r2SCAN meta-GGA run on Cu (Fm-3m, cubic), decohesion at a (111) layer of interstitial hydrogen atoms, Γ_H = 9.04 nm⁻² (1 per 2 primitive 2D cells), cell charge q = 0, cleaved between atomic planes spaced by 2.06 Å finished: unrelaxed W_sep at large separation = 2.282 J m⁻²
r2SCAN meta-GGA run on aluminum nitride AlN (P6₃mc, hexagonal), cleavage fracture on a (10-10) plane decorated with In_Al substitutional defects, wurtzite, 1.62 In atoms/nm² (1 per 4 primitive surface cells), charge-neutral supercell, cleaved across an interlayer spacing of 1.79 Å, both faces terminated by Al and N finished: unrelaxed separation energy at an opening displacement of 0.25 Å = 0.563 J m⁻², unrelaxed separation energy at an opening displacement of 0.45 Å = 1.386 J m⁻², unrelaxed separation energy at an opening displacement of 0.65 Å = 2.234 J m⁻², unrelaxed separation energy at an opening displacement of 0.9 Å = 3.169 J m⁻², unrelaxed separation energy at an opening displacement of 1.4 Å = 4.460 J m⁻², unrelaxed separation energy at an opening displacement of 2.2 Å = 5.352 J m⁻²
r2SCAN meta-GGA run on Ru (P63/mmc), cleavage through a sheet of interstitial O in the (0001) plane, 3.95 O per nm² or 1 per 4 primitive cells of the plane, neutral cell, cut between atomic planes 2.13 Å apart finished: unrelaxed separation energy at an opening displacement of 2.2 Å = 3.956 J m⁻², unrelaxed W_sep at large separation = 4.205 J m⁻²
r2SCAN meta-GGA run on zirconium carbide ZrC (Fm-3m, cubic), cleavage along the (110) plane, separated between two adjacent mixed Zr–C layers, originally 1.67 Å apart finished: unrelaxed separation energy at an opening displacement of 1.4 Å = 4.982 J m⁻², unrelaxed separation energy at an opening displacement of 1.9 Å = 6.114 J m⁻², unrelaxed separation energy at an opening displacement of 2.6 Å = 6.939 J m⁻², unrelaxed separation energy at an opening displacement of 3.6 Å = 7.379 J m⁻², unrelaxed W_sep at large separation = 7.558 J m⁻²
r2SCAN meta-GGA run on Al (Fm-3m, cubic), cleavage along the (210) plane, bulk interplanar distance at the cut d = 0.89 Å finished: unrelaxed separation energy at an opening displacement of 0.15 Å = 0.063 J m⁻², unrelaxed separation energy at an opening displacement of 0.3 Å = 0.213 J m⁻², unrelaxed separation energy at an opening displacement of 0.45 Å = 0.410 J m⁻², unrelaxed separation energy at an opening displacement of 0.6 Å = 0.626 J m⁻², unrelaxed separation energy at an opening displacement of 0.8 Å = 0.911 J m⁻², unrelaxed separation energy at an opening displacement of 1.05 Å = 1.224 J m⁻²
r2SCAN meta-GGA run on Si (Fd-3m, cubic), cleavage fracture on a (111) plane decorated with Ge_Si substitutional defects, Γ_Ge = 1.95 nm⁻² (1 per 4 primitive 2D cells), cell charge q = 0, cleaved between atomic planes spaced by 2.36 Å finished: unrelaxed separation energy at an opening displacement of 2.2 Å = 3.003 J m⁻², unrelaxed W_sep at large separation = 3.143 J m⁻²
r2SCAN meta-GGA run on MgO (Fm-3m), cleavage on the (211) plane, cut between atomic planes 0.86 Å apart, with Mg and O outermost on both sides finished: unrelaxed separation energy at an opening displacement of 1.05 Å = 4.134 J m⁻², unrelaxed separation energy at an opening displacement of 1.4 Å = 5.568 J m⁻², unrelaxed separation energy at an opening displacement of 1.9 Å = 7.074 J m⁻², unrelaxed separation energy at an opening displacement of 2.6 Å = 8.165 J m⁻², unrelaxed separation energy at an opening displacement of 3.6 Å = 8.597 J m⁻², unrelaxed W_sep at large separation = 8.761 J m⁻²
DFT (PBEsol) run on Fe (Im-3m, cubic), cleavage fracture on a (110) plane decorated with Sn_Fe substitutional defects, Γ_Sn = 4.55 nm⁻² (1 per 4 primitive 2D cells), cell charge q = 0, cleaved between atomic planes spaced by 1.97 Å finished: unrelaxed separation energy at an opening displacement of 2.2 Å = 4.344 J m⁻², unrelaxed W_sep at large separation = 4.716 J m⁻²
r2SCAN meta-GGA run on Pt (Fm-3m, cubic), cleavage along the (111) plane, bulk interplanar distance at the cut d = 2.27 Å (remark: a lower, probably false magnetic state was set aside) finished: unrelaxed separation energy at an opening displacement of 1.4 Å = 2.674 J m⁻², unrelaxed separation energy at an opening displacement of 1.9 Å = 3.051 J m⁻², unrelaxed separation energy at an opening displacement of 2.6 Å = 3.271 J m⁻², unrelaxed separation energy at an opening displacement of 3.6 Å = 3.355 J m⁻², unrelaxed W_sep at large separation = 3.374 J m⁻²
DFT (PBEsol) run on Co (P6₃/mmc, hexagonal), cleavage fracture on a (0001) plane decorated with Ru_Co substitutional defects, Γ_Ru = 4.78 nm⁻² (1 per 4 primitive 2D cells), cell charge q = 0, cleaved between atomic planes spaced by 1.98 Å finished: unrelaxed separation energy at an opening displacement of 0.25 Å = 0.419 J m⁻², unrelaxed separation energy at an opening displacement of 0.45 Å = 1.071 J m⁻², unrelaxed separation energy at an opening displacement of 0.54 Å = 1.396 J m⁻², unrelaxed separation energy at an opening displacement of 0.65 Å = 1.792 J m⁻², unrelaxed separation energy at an opening displacement of 0.9 Å = 2.630 J m⁻², unrelaxed separation energy at an opening displacement of 1.4 Å = 3.850 J m⁻²
r2SCAN meta-GGA run on Rh (Fm-3m), cleavage through a sheet of Al on Rh sites in the (111) plane, 4.0 Al per nm² or 1 per 4 primitive cells of the plane, neutral cell, cut between atomic planes 2.19 Å apart finished: unrelaxed separation energy at an opening displacement of 0.25 Å = 0.435 J m⁻², unrelaxed separation energy at an opening displacement of 0.45 Å = 1.083 J m⁻², unrelaxed separation energy at an opening displacement of 0.65 Å = 1.757 J m⁻², unrelaxed separation energy at an opening displacement of 0.9 Å = 2.497 J m⁻², unrelaxed separation energy at an opening displacement of 1.4 Å = 3.514 J m⁻², unrelaxed separation energy at an opening displacement of 2.2 Å = 4.235 J m⁻²
r2SCAN meta-GGA run on titanium silicide TiSi₂ (Fddd, orthorhombic), cleavage along the (101) plane, C54 phase, b < a < c, cleaved at the 1.03 Å interlayer spacing, both surfaces Si-terminated finished: unrelaxed separation energy at an opening displacement of 1.4 Å = 3.383 J m⁻², unrelaxed separation energy at an opening displacement of 1.9 Å = 3.901 J m⁻², unrelaxed separation energy at an opening displacement of 2.6 Å = 4.145 J m⁻², unrelaxed separation energy at an opening displacement of 3.6 Å = 4.238 J m⁻², unrelaxed W_sep at large separation = 4.279 J m⁻²